Simulation summary

Formula; Space group; System; Functional; Remark; Result
diamond-cubic Ge; -; Ta_{i} migration, path: the lowest for long-range travel, charge +1; HSE06; -; migration energy barrier 1.12 eV
LiAl3; Pm-3m, no. 221; lithium self-interstitial; r2SCAN; this method missed its lab check on diffusion in compounds; "migration energy barrier 0.25 eV; activation energy for diffusion (formation + migration), stoichiometric crystal at 300 °C 2.36 eV"
Ta atom adsorbed on the Al-terminated (001) surface of D0_22 Al3Ta; -; non-reconstructed surface, lowest-γ termination; RPBE; "the same calculation in r2SCAN missed its lab check on pure metals' adatoms; its lowest form is Ta on Al's site plus Al adatom; uses lower magnetic states in which it wasn't relaxed; this ideal face wouldn't be stable in equilibrium"; "migration energy barrier 2.83 eV; activation energy for diffusion (formation + migration), stoichiometric crystal at 300 °C 3.71 eV; saddle-point energy relative to the unreconstructed defect 1.00 eV"
c-BN; -; vacancy-assisted diffusion of substitutional phosphorus on nitrogen sites, path: the lowest for long-range travel, charge +1; r2SCAN; not checked against measurements; "migration energy barrier 7.23 eV; pressure derivative of the migration barrier, dE_m/dP 3.7 Å3; minimum ∂Em/∂ε_biax over orientations, (001) plane, tensile strain positive -384 meV/%; maximum ∂Em/∂ε_biax over orientations, (001) plane, tensile strain positive 238 meV/%; lower limit over orientations of the slope of hopping barrier versus tensile strain, uniaxial loading along [110] -251 meV/%; largest (most positive) strain coefficient of the migration energy among orientations, under uniaxial tension along [110] 160 meV/%"
Cu; Fm-3m, no. 225; iron diffusion via vacancies, on the Cu sublattice, in a pair with one Cu vacancy; r2SCAN; not checked against measurements; "migration barrier in all three dimensions 0.79 eV; E_saddle,max (solute hops) − E_min (solute–vacancy pair) 0.78 eV; Eb(solute–vacancy), with Eb > 0 for attraction 0.01 eV"
Al3Sc; Pm-3m; Zn migration by the vacancy mechanism, on Al's site, paired with a vacancy of Al; r2SCAN; "not checked against measurements; activation energies built on it missed their lab check"; "migration barrier in all three dimensions 1.07 eV; E_saddle,max (solute hops) − E_min (solute–vacancy pair) 0.88 eV"
WSi2; I4/mmm, no. 139; copper diffusion via vacancies, on the W sublattice, in a pair with one W vacancy; PBEsol on r²SCAN geometries; "not checked against measurements; an upper bound; activation energies built on it missed their lab check"; "activation energy for migration within the (001) plane 6.89 eV; upper bound on the 3D migration barrier 7.39 eV; E_saddle,max (solute hops) − E_min (solute–vacancy pair) 2.33 eV"
Ti2CN; I41/amd, no. 141; Al_{i} migration, atomically ordered alloy; PBEsol on r²SCAN geometries; not checked against measurements; "activation energy for migration in the [100] direction 1.30 eV; migration barrier in all three dimensions 2.12 eV; solution energy at the highest saddle point, relative to bulk Al 8.83 eV"